[r²SCAN] Na₂BiCuF₈ (P1̄): hole mass (along a) = 1.2 m_e, hole mass (at 2° from the normal to the ac plane) = 5.3 m_e